## product-side complex in the gas-phase protolytic ligand exchange Rh(CH₂CHCH₂)₃ + HBr → Rh(CH₂CHCH₂)₂Br + CH₃CHCH₂, singlet state
ωB97X-D3(BJ) results
Rh–C distance (bond broken in the reaction): 2.27 Å
Rh–C Mayer BO (bond cleaved in the reaction): 0.89
H–Br distance (bond broken in the reaction): 2.77 Å
H–Br Mayer BO (bond cleaved in the reaction): 0.00
Rh-Br bond distance (bond that forms during the reaction): 2.53 Å
Mayer bond order (MBO) of the Rh–Br bond created during the reaction: 0.74

## ligand redistribution Rh(CH₂CHCH₂)(CO)₂(g) + Ga(CH₃)₃(g) → Rh(CH₃)(CO)₂(g) + Ga(CH₂CHCH₂)(CH₃)₂(g)
ωB97X-D3(BJ) results
new Rh–C bond length in the first product: 2.04 Å
first-product Mayer bond order for the newly created Rh–C bond: 0.86
Hirshfeld stockholder charge on the first product's rhodium atom: 0.23 e
newly formed Ga–C bond distance in product 2: 1.99 Å
Mayer bond order of the new Ga-C bond in the second product: 1.19
Ga Hirshfeld charge (product 2): 0.48 e